Calculated properties

Zn2CdO3 in #36 | optB88-vdW (remark: doubtful: it includes the strain energy of another functional's geometry) | energy of mixing from ZnO and CdO in the P63mc structure: -0.799 meV/atom